DFT results

formula & symmetry & system & method & remark & result \\
\hline
solid Ga(C3H9Sb)Cl3 (C3H9Sb has SMILES [CH3][Sb]([CH3])[CH3]) & - & molecular crystal, space group Pnma, Z = 4 & PBE0-D4//rev-vdW-DF2 & the same calculation in rev-vdW-DF2 missed its lab check on differences between like compounds; melting and decomposition are ignored; this method overstates metal-organics' vapor pressures, on average over tenfold; a very soft mode may overstate the entropy and pressure & log10(p_vap/Pa) at 25 °C -5.0; log10(p_vap/Pa) at 100 °C -0.6; log10(p_vap/Pa) at 150 °C 1.4; log10(p_vap/Pa) at 200 °C 3.0; temperature giving 1 Torr saturation vapor pressure over the solid 444 K \\
amorphous SiO2 with 4.1 OH per nm² & - & reaction [C2H3O2]* + Hf(NEtMe)4 → NEtMe* + [C2H3O2]Hf(NEtMe)3 (Hf(NEtMe)4 = tetrakis(ethylmethylamido)hafnium) at a full inhibitor layer of acetic acid (bound by AcOH + OH* → C2H3O2* + H2O; 3.4 per nm²), less one molecule per cell,, 1.45 nm² cell & ωB97M-V//r2SCAN+rVV10 & not checked against measurements; one patch of a glass that a learned potential made; the slab has a lower form & ΔE_rxn (separated reactants → adsorbed products) -1.76 eV; overall energy change of reaction from isolated reactants to isolated products -0.77 eV \\
bare W(110) surface & - & reaction W(CO)6 → W(CO)5* + CO*, 1.13 nm² supercell, gas pressure 10 Pa & transition-state theory on r2SCAN+rVV10 & this method missed its lab check on sticking probabilities; a lower path may exist; other bonds change too; the adsorbed molecule has a nearly broken bond & Arrhenius activation energy of the reaction from the adsorbed state at 250 °C 0.11 eV; log10 of the frequency factor for reaction of the adsorbed molecule in s⁻¹ at 250 °C 12.1; log k (base 10, k in s⁻¹) for the surface reaction from the adsorbed state at 250 °C 11.1 \\
reaction of the F⁻ anion with Si(CH3)(NH2)2–NHSiH3 (model compound for SiCN) that cleaves the Si–N linkage in water & - & 3 added explicit waters, c(etchant) = 1 mol/L, along the associative path & PBE0-D3(BJ)/SMD//B3LYP-D4 & this method missed its lab check; the change with temperature is unreliable; ωB97M-V's Si-N barriers are far below those from measured etch rates & log10 k (Eyring, per bond, k in s⁻¹, 80 °C, 1 M etchant) -1.5 \\
Si solute at the (10-11)[1-210] STGB in hcp Ru & - & substitutional solute on the Ru site, 2.53 atoms nm⁻² & PBEsol + Landauer transport & the same calculation in r2SCAN missed its lab check on pure metals' clean boundaries; may not be converged & added area-specific resistance vs. the undoped boundary 0.258 fΩ m²; specific resistance 0.541 fΩ m²; mean reflection coefficient for electrons 46.7 %; Landauer G/A 0.8621 ×10¹⁵ S/m² \\
h-boron nitride & P63/mmc & point defect Sc(B), each chemical potential set to the energy per atom of the pure element & DFT-HSE06 & a hybrid suits this metal reservoir poorly; not checked against measurements & energy of defect formation with the Fermi level at the gap centre 2.64 eV; thermodynamically stable charge state at E_F = E_VBM + E_g/2 0.00 e; defect formation energy of the +1 charge state for E_F at the valence band edge 2.28 eV; defect formation energy of the 0 charge state for E_F at the valence band edge 2.64 eV; defect formation energy of the -1 charge state for E_F at the valence band edge 7.65 eV \\
short-circuited Mo(110)/Pca2_1-Hf0.5Zr0.5O2(001)/Mo(110) heterostructure & - & 8 cation planes thick, ordered alloy, bcc Mo strained to fit the film, abrupt single-domain model, polarization counted from cubic fluorite, with 1/2 O removed and 1/2 F added for each outermost cation at its top interface, polarized away from the top interface, at the interface that the polarization points toward & r2SCAN+rVV10 & not checked against measurements; the film reconstructed here & area-normalised count of contacts from film zirconium to electrode molybdenum 13.9 per nm²; minimum Zr(film)–Mo(electrode) interatomic distance d_min 2.79 Å; mean interfacial bond length between film Zr and electrode Mo 3.18 Å \\
O-covered TiN(111) (1 ML O in the sites the next N layer would occupy), 1/3 of the O carrying H & - & 3-hexyne adsorbed, surface cell area 0.93 nm² & optB88-vdW//r2SCAN+rVV10 & not checked against measurements & E_ads of the molecule (negative = bound) -0.98 eV \\
gas-phase dissociative electron attachment e⁻ + SiHEt2 → SiHEt + C2H5⁻ & - & - & CCSD(T)//ωB97X-D3(BJ) & not checked against measurements & thermochemical threshold at 0 K 2.80 eV \\
a-InGaZnO4 at a low density of 5.24 g/cm³ & - & Ga atom (bonded to 4 O; 2.53 Å from the defect) at an O vacancy (charge +2; the missing O was bonded to 2 Ga and 2 Zn; nearest metals Zn at 1.8 Å, Zn at 2.5 Å, Ga at 2.5 Å, Ga at 2.6 Å and Zn at 3.5 Å) & LAK on r2SCAN geometries & such values missed their lab check; a learned potential made the glass; includes a lasting rearrangement of the glass & C_Q(⁷¹Ga) -22.9 MHz \\
tetragonal (P42/nmc) HfO2 with Nd on 6.25% of the cation sites and compensating vacancies on 1.56% of the O sites & - & clamped to the polar phase's (111) plane at +2% biaxial strain, in its own lowest orientation, one quasi-random Hf30Nd2O63 cell & DFT-r2SCAN & not checked against measurements; the tetragonal cell is distorted, and is tetragonal only on average & average high-frequency dielectric constant ε_∞ 4.64 \\
cobalt monosilicide (CoSi) & P213 & point defect Nb(Si) & r2SCAN + defect scattering theory & not checked against measurements; only the initial slope, as a whole at.% may add far less; may not be converged with the cell's size & dρ_0/dc (c → 0) 90.8 μΩ cm per at.% \\
clean Cu2O(111) surface & - & ordered monolayer of the thiol C12H26S (R-SH → RS* + H*, R = dodecyl, H* on a surface anion) & r2SCAN+rVV10 on rev-vdW-DF2 geometries & not checked against measurements; a non-stoichiometric surface may be more stable; a small difference, which magnifies errors; at one density or more, the molecules pull a cation off the surface, and may etch it; at one density or more, includes a rearrangement of the surface & incremental reaction energy per added molecule (3.23 → 4.84 nm⁻², negative if exothermic) -2.5 eV \\
iridium (Ir) & Fm-3m & point defect La(Ir) & PBEsol on r2SCAN geometries & not checked against measurements; may not be converged with the cell's size & impurity formation energy of La with μ_La = E_bulk(La) 1.85 eV \\
sinoite (disilicon dinitride oxide) & - & point defect P(Si), charge -2, spin 1/2, about C1 symmetry, nucleus: Si with 1 O at 1.63 Å and 3 N at 1.72 to 1.76 Å, 3.13 Å from the atom with the most spin & r2SCAN on HSE06 geometries & this charge is never the stable one & Voronoi spin population of the atom 0.007 electrons \\
CH3OH/Co(0001) & - & - & rev-vdW-DF2 & this method missed its lab check on binding energies & harmonic ΔG_ads at 200 °C, 10 Pa 0.59 eV; harmonic ΔG_ads at 300 °C, 10 Pa 0.82 eV; harmonic ΔG_ads at 400 °C, 10 Pa 1.04 eV \\
thermal ALD recipe for NiSi2 on silicon-terminated NiSi2(111) with Ni(iPr-dad)2 dosed before SiH2I2 & - & doses: 10 Pa for 2 s then 100 Pa for 10 s, with 5 s purges, iPr-dad: 1,4-diisopropyl-1,4-diazabutadiene & a mean-field microkinetic model on rev-vdW-DF2 (worse than guessing on published processes) & this model missed its lab check; growth from the precursor alone may be false; the model has no sink for the precursor's carbon, so any that stays limits growth; some by-products' volatility is assumed; no growth of NiSi2, with solid Si3N4 favoured; that may be false, as this functional puts deposition too far uphill & net Ni atom uptake per ALD cycle at 100 °C 0.00 atoms/nm²; net Si atom uptake per ALD cycle at 100 °C 0.00 atoms/nm² \\
the gas-phase dissociative electron attachment e⁻ + AsO2I → AsO2 + I⁻ & - & - & r2SCAN-D4//ωB97X-D3(BJ) & not checked against measurements & thermochemical threshold at 0 K -1.46 eV \\
Hf adatom on substrate-free graphene with a nanopore of four missing atoms (one C and its three nearest neighbours) & - & - & rev-vdW-DF2 on r2SCAN+rVV10 geometries & not checked against measurements; leaving the opening costs more & E_b for penetration through the sheet, from the landing site 0.18 eV \\
gas-phase dissociative electron attachment e⁻ + ZrEtCl2 → ZrEtCl + Cl⁻ & - & - & CCSD(T)//ωB97X-D3(BJ) & not checked against measurements; a ground state's spin is unsure & thermochemical threshold at 0 K 1.88 eV \\
zircon-type hafnium silicate & - & point defect V(Si), spin state with total moment 2 μB for defect charge 0 and 1 μB for defect charge -1 & DFT-r2SCAN & the same atoms are lower as another defect & ΔQ (0/-1) 3.30 amu^½ Å; largest single-atom relaxation between charge states 0 and -1 0.49 Å \\
a-InZnO (In:Zn = 1:3) & - & In atom (bonded to 5 O; 1.98 Å from the defect) at an O vacancy (charge 0; the missing O was bonded to 1 In and 3 Zn; nearest metals Zn at 1.4 Å, Zn at 1.8 Å, In at 2.0 Å, Zn at 2.5 Å and Zn at 3.1 Å) & LAK on r2SCAN geometries & such values missed their lab check, which had only other elements; a learned potential made the glass; the structure isn't a minimum in HSE06; the sign means little, as η is near 1 & QCC C_Q for In-115 -180 MHz \\
gaseous IrF3(OH) & - & name: trifluoro(hydroxo)iridium & ωB97M-V without VV10//ωB97X-D3(BJ) & - & net dipole moment 2.45 D \\
O interstitial in amorphous In-Zn-O (In:Zn = 1:2) & - & at a site where it rests at charge 0 as a peroxide ion, with O bonded to Zn at 2.05 Å, Zn at 2.05 Å, Zn at 2.09 Å, and O bonded to Zn at 2.04 Å, In at 2.19 Å & HSE06 (relaxed in HSE06) & a learned potential made the glass; not checked against measurements, and a related check on crystals missed; one site in one model & (0/−) charge transition level below the CBM -0.22 eV; (−/2−) charge transition level below the CBM 1.52 eV; (0/2−) charge transition level above the VBM 1.44 eV; (0/−) charge transition level above the VBM 2.31 eV; (−/2−) charge transition level above the VBM 0.57 eV \\
gaseous IrH(chd) & - & chd: 1,3-cyclohexadiene & ωB97X-D3(BJ) & - & net dipole moment 2.55 D \\
atomic N adsorbed on Si-terminated C54-TiSi2(111) & - & - & rev-vdW-DF2 & - & adsorbate net charge from Bader charge analysis -2.08 e; change in work function due to adsorption of one adsorbate per 1.36 nm² -0.01 eV; harmonic ν_max of the adsorbate 774 1/cm \\
dissociation of adsorbed CH3C(CH2)NH2 into CH3C(CH)NH2* and H* on Si-terminated CoSi2(111) & - & - & rev-vdW-DF2 & - & d_TS(C-H), breaking bond 1.57 Å; imaginary frequency of the transition state (magnitude, rigid slab) 750 1/cm; total net Bader charge of the adsorbed species in the TS geometry -0.32 e; change in forward activation energy on including zero-point energy -0.16 eV \\
3C-silicon carbide & F-43m & point defect Mg(C), charge state +4, off-site Mg (interstitial–vacancy-like), free-carrier scattering neglected, defect concentration 1×10²⁰ cm⁻³ & r2SCAN + T-matrix and Boltzmann transport & this method missed its lab check on dopants that give free carriers & average phonon-defect scattering rate at 2 THz due to the mass difference only 0.013 ns⁻¹; average phonon-defect scattering rate at 3 THz due to the mass difference only 0.070 ns⁻¹; average phonon-defect scattering rate at 4 THz due to the mass difference only 0.25 ns⁻¹; average phonon-defect scattering rate at 6 THz due to the mass difference only 1.7 ns⁻¹; average phonon-defect scattering rate at 8 THz due to the mass difference only 8.9 ns⁻¹; average phonon-defect scattering rate at 12 THz due to the mass difference only 7.6 ns⁻¹ \\
adsorbed HCp on the (111) surface of NiSi terminated by both nickel and silicon & - & - & RPBE//rev-vdW-DF2 & the same calculation in rev-vdW-DF2 missed its lab check & adsorbate binding energy (negative = attractive) -0.78 eV; formation energy referenced to gas-phase CH4 and H2 5.72 eV \\
single Sn atom on freestanding monolayer 1H-MoSe2 with a V_Mo defect & - & - & rev-vdW-DF2 on r2SCAN+rVV10 geometries & not checked against measurements; a trap on the path costs more to leave; leaving the opening costs more & E_b for penetration through the sheet, from the landing site 0.50 eV \\
MoCl2Br⁺ formation from gas-phase MoCl2Br2 (e⁻ + MoCl2Br2 → MoCl2Br⁺ + Br + 2e⁻) & - & - & PBE0-D3(BJ)//ωB97X-D3(BJ) & not checked against measurements & thermochemical threshold at 0 K 11.72 eV \\
gas-phase reaction Zr(NMe2)2(OH)2 → Zr(NMe2)(OH)2 + NMe2 & - & - & CCSD(T)//PBE0-D3(BJ) & not checked against measurements & bond dissociation energy at 298 K (as an enthalpy) 357.2 kJ/mol \\